Compound  Symmetry  System  Functional  Remark  Result
antipolar orthorhombic (Pbca) Hf0.75Zr0.25O2 with Ge on 6.25% of the cation sites  -  stress-free, one quasi-random Hf23Zr7Ge2O64 cell  r²SCAN+rVV10  not checked against measurements  shortest edge of the pseudocubic cell 4.995 Å; middle edge of the pseudocubic cell 5.042 Å; longest edge of the pseudocubic cell 5.197 Å
Ge(111) surface with each topmost Ge atom bonded to one Br atom  -  etch step (*Ge)3GeBr + H(g) → (*Ge)2GeHBr + *Ge• (H• breaking the Ge-Ge back bond), lateral cell size: 1.25 nm²  HSE06-D3(BJ)//r²SCAN+rVV10 with a ωB97M-V cluster correction  not checked against measurements  adsorption energy before reaction (negative if bound) 0.01 eV
Si  -  complex formed by Na at an interstitial site and C at a substitutional site, total magnetic moment 1 μB for q = 0 and 0 μB for q = -1  HSE06  one charge is never the lowest (negative U); the pair isn't bound at some charges; such values missed their lab check  relaxation energy (charge 0, from the geometry of charge -1) 0.20 eV; Huang Rhys factor (charge 0, from the geometry of charge -1) 15; effective phonon energy (charge 0, along the 0/-1 configuration coordinate) 13 meV; relaxation energy (charge -1, from the geometry of charge 0) 0.19 eV; Huang Rhys factor (charge -1, from the geometry of charge 0) 15; effective phonon energy (charge -1, along the 0/-1 configuration coordinate) 13 meV
regular Ge-Si bond near the interface of SiO$_2$ on Ge(001)  -  at a depth of 0.2 Å in amorphous SiO$_2$ from interface 2, with 2 Ge, 1 O and 1 Si nearest neighbors  HSE06  one site in one model; one charge is only metastable; includes a wider rearrangement of the stack; the defect moves or rebonds away from this site; a lower state of another sort isn't counted; not converged with the cell's size; this method missed its lab check  transition level above valence band of Ge (+2/0) -0.16 eV; transition level below conduction band of Ge (+2/0) 0.83 eV; transition level above valence band of amorphous SiO2 (+2/0) 3.60 eV; transition level below conduction band of amorphous SiO2 (+2/0) 3.88 eV
ZrSiO4  I41/amd  P on Si's site next to P on Si's site, charge 0, Cs symmetry, atom: the defect's P with the shorter distance to its nearest O, with 4 O as neighbours  r²SCAN  the structure may be metastable in r2SCAN  single-atom (Einstein) wavenumber (stiffest axis, with all other atoms held) 798 cm-1; single-atom (Einstein) wavenumber (middle axis, with all other atoms held) 719 cm-1; single-atom (Einstein) wavenumber (softest axis, with all other atoms held) 688 cm-1
alpha-Al$_2$O$_3$  -  complex formed by a Zr-for-Al substitution and a Zr-for-Al substitution, charge -1, spin 1/2, about Ci symmetry, nucleus: Zr with 6 O at 2.07 to 2.23 Å, part of the defect and with the most spin, mean of 2 alike  DD-PBE0 on HSE06 geometries  hardly checked against measurements for such a metal; much of the isotropic part may be the PAW potential's error; the isotropic part is numerically unsure by about 3 MHz; the orbital term is left out, and may be large; the isotropic part lacks core polarization  isotropic ⁹¹Zr hyperfine coupling a 34.8 MHz
a-InZnO (In:Zn = 1:1)  -  O atom (bonded to 4 In at 2.09 to 2.31 Å), quenched, defect-free, sample ID 5  LAK on r²SCAN geometries  such values missed their lab check; a learned potential made the glass  quadrupole coupling C_Q of ¹⁷O -3.17 MHz
C on Si's site near the interface of Al2O3 on 4H-SiC(0001)  -  1.0 Å into the 4H-SiC from interface 1, the Si face, (0001), of 4H-SiC against Al2O3, at a site bonded to 3 C + 1 O  HSE06  one site in one model; includes a wider rearrangement of the stack; not converged with the cell's size; an unsure charge correction; this method missed its lab check  transition level above valence band of 4H-SiC (0/-2) 2.60 eV; transition level below conduction band of 4H-SiC (0/-2) 0.54 eV; transition level above valence band of amorphous Al2O3 (0/-2) 4.19 eV; transition level below conduction band of amorphous Al2O3 (0/-2) 1.25 eV
α-cristobalite SiO2(101) with 2.4 OSiMe3 and 2.4 OH per nm²  -  band of the symmetric C-H stretch of CH3 bonded to Si (the lower in wavenumber of 2 such; one mode per cell) at the reacting site after the step O-H* + HfCl4 → O-HfCl3* + HCl, 1.6 nm² cell  PBEsol  such values missed their lab check in r2SCAN+rVV10; one of several forms of this termination; the product may have lower forms  harmonic wavenumber 2874 cm-1
an extra Pd atom in amorphous Ta50C25N25  -  relaxed from the largest voids, mean over sites  RPBE on r²SCAN geometries  not checked against measurements; a learned potential made the glass; the glass settled further at some sites  solution energy (against bulk Pd) 0.46 eV
3C-SiC crystal (F-43m) with 3.0×10²¹ selenium atoms per cubic centimeter incorporated on 6.25% of its carbon sites  -  without spin-orbit coupling, periodic arrangement of neutral dopant atoms, undoped bulk r2SCAN cell dimensions  TASK on r²SCAN geometries  not checked against measurements  dopant scattering potential for electrons (rms matrix element times cell volume, between states 1.44 Å⁻¹ apart and 0.00 eV from the band edge) 170 eV Å³
thermal ALD of Mo on Mo(110) from Mo(acac)3, then CH3CH(CH3)OH  -  doses: 10 Pa for 2 s then 100 Pa for 10 s, with 5 s purges, acac: acetylacetonate  a mean-field microkinetic model on r²SCAN+rVV10//rev-vdW-DF2 (worse than guessing on published processes)  this model missed its lab check; the precursor already loosens a ligand as it lands; the model has no sink for the precursor's carbon, so any that stays limits growth; no growth of Mo, with solid C favoured; that may be false, as this functional puts deposition too far uphill  net Mo growth per cycle (300 °C) 0.00 atoms/nm²; net Mo growth per cycle (400 °C) 0.00 atoms/nm²
V_O + N near the interface of a-ZrO$_2$ on a-Al$_2$O$_3$  -  0.1 Å into the a-Al$_2$O$_3$ from interface 1  HSE06  one site in one model; the defect moves or rebonds away from this site; includes a wider rearrangement of the stack; an unsure charge correction; its depth differs with its charge; this method missed its lab check  transition level above valence band of amorphous ZrO2 (+5/+2) 2.02 eV
monoclinic HfO$_2$  -  complex formed by N at an interstitial site and a Zr-for-Hf substitution, charge state +2, total spin 1/2, approximate point group C1  DD-PBE0 on HSE06 geometries  -  net spin on all the Hf atoms 0.02 electrons; net spin on all the N atoms 0.67 electrons; net spin on all the O atoms 0.32 electrons; net spin on all the Zr atoms -0.01 electrons
monoclinic Ga$_2$O$_3$  -  complex formed by a Ga vacancy and a N-for-O substitution, Ga site with 4 O neighbours at a mean 1.84 Å and O site with 3 Ga neighbours at a mean 1.87 Å, magnetic moment 0 μ_B at q = -2 and 1 μ_B at q = -3  HISS  one charge is never the lowest (negative U); a lower electronic state was found; the pair isn't bound at some charges; the host also self-traps holes; such values missed their lab check  vertical emission energy if radiative (hole capture at charge -3) 0.95 eV
a bilayer of H-WSTe (S-W-Te from the bottom) with its upper layer shifted 1/6 of the cell's long diagonal from AbA AcA stacking  -  sites lettered from the bottom, anions in capitals, AbA BaB is at 1/3  r²SCAN+rVV10  not checked against measurements; rough, as the gap is nearly or fully closed  energy relative to AbA BaB stacking 49.60 meV per unit cell; interlayer spacing between the facing atomic planes 3.666 Å; electrostatic potential step (vacuum above minus below) 2734.0 mV
gaseous Rh(O)H  -  name: hydridooxorhodium  binary-encounter-Bethe (BEB) theory on G0W0 levels//ωB97X-D3(BJ)  not checked against measurements  peak total electron-impact ionization cross section 8.22 Å²; electron energy at the peak of the ionization cross section 82 eV
*Al(CH$_2$CHCH$_2$)I$_2$ → *Al(CH$_2$CHCH$_2$)I + *I on Ni$_2$Al$_3$(10$\bar{1}$1) (Al-terminated)  -  -  harmonic transition-state theory on RPBE//rev-vdW-DF2  -  log10 of the forward rate constant in s⁻¹ (200 °C) 9.8; log10 of the forward rate constant in s⁻¹ (300 °C) 10.5; log10 of the forward rate constant in s⁻¹ (400 °C) 11.0; log10 of the backward rate constant in s⁻¹ (300 °C, per site at unit coverages) 5.9; log10 of the reaction probability per collision from the gas (300 °C) 0.0
AlH2(Me-amd) adsorbed on Al/Cu-terminated η2-CuAl(001) (axes b < c < a)  -  Me-amd: N,N'-dimethylacetamidinate  detailed balance with unit sticking on optB88-vdW//rev-vdW-DF2  the same calculation in rev-vdW-DF2 missed its lab check on binding energies  log10 of the desorption rate constant in s⁻¹ (200 °C) -5.0; log10 of the desorption rate constant in s⁻¹ (300 °C) -0.4; log10 of the desorption rate constant in s⁻¹ (400 °C) 2.7
InGaZnO$_4$ (amorphous, low density, 5.24 g/cm³)  -  O atom (of a hydroxyl; neighbours Zn at 2.03 Å (which has 4 O), Zn at 2.08 Å (4 O), Zn at 2.10 Å (4 O); H at 0.966 Å; 0.97 Å from the defect) at interstitial H (charge +1; as a hydroxyl; nearest metals Zn at 2.7 Å, Zn at 2.7 Å, Zn at 2.7 Å, Zn at 3.5 Å and In at 3.8 Å)  r²SCAN with half a core hole  such values missed their lab check; a learned potential made the glass  shift of the onset of the O K-edge absorption (relative to the same atom without the defect) 2.92 eV; shift of the centroid of the O K-edge absorption (relative to the same atom without the defect) 1.64 eV
a regular O atom near the interface of Al2O3 on cation-terminated In0.5Ga0.5As(001)  -  0.8 Å into the amorphous Al2O3 from interface 2, the lower cation-terminated (001) face of In0.5Ga0.5As against Al2O3, total charge +1, reaction: H in a bond of the channel → H on the interface's O  r²SCAN + harmonic transition-state theory  one path at one site in one model; the bonds that change differ from those named; only H's modes are counted; no tunnelling; not checked against measurements  kinetic isotope effect on the forward rate, hydrogen over deuterium (at 125 °C) 2.3; kinetic isotope effect on the forward rate, hydrogen over deuterium (at 400 °C) 1.8
GaN  -  complex formed by a Fe-for-Ga substitution and an Al-for-Ga substitution, charge 0, spin 5/2, about C1 symmetry, nucleus: Fe with 4 N at 1.96 to 1.97 Å, part of the defect and with the most spin  HSE06  -  net spin on the atom (in its Voronoi cell) 4.138 electrons; net s spin on the atom (in its PAW sphere) 0.017 electrons; net p spin on the atom (in its PAW sphere) 0.091 electrons; net d spin on the atom (in its PAW sphere) 3.937 electrons
GeTe  R3m  polar rhombohedral structure, in compression along [2-1-10], other stresses relaxed  r²SCAN  -  Young's modulus (at small strain) 65 GPa
gaseous BMe2(NEt2)  -  name: (diethylamino)dimethylborane  G0W0@ωB97X-D3(BJ)//ωB97X-D3(BJ)  -  binding energy of occupied level 13 (counted from the highest, with levels of like energy grouped) 17.1 eV; binding energy of occupied level 14 (counted from the highest, with levels of like energy grouped) 19.7 eV